Within DFT (r2SCAN), O vacancy near the amorphous HfO₂/amorphous Al₂O₃ interface (at a depth of 0.3 Å in amorphous Al₂O₃ from interface 2, with 1 Al and 2 Hf nearest neighbors) (remark: one site in one model; a metastable level in HSE06; the same calculation in HSE06 missed its lab check) is found to have a +1/0 trap level above the valence band edge of amorphous HfO₂ of 2.64 eV.
Within TASK, complex of one oxygen vacancy and 2 hydrogen atoms near the a-HfO₂/a-SiO₂ interface (0.3 Å into the a-HfO₂ from interface 1) (remark: one site in one model; one charge is only metastable; the glass itself may hold the carrier; the passivant doesn't stay bonded at the defect; the same calculation in HSE06 missed its lab check) is found to have a +3/+2 trap level above the valence band edge of amorphous HfO₂ of -0.62 eV.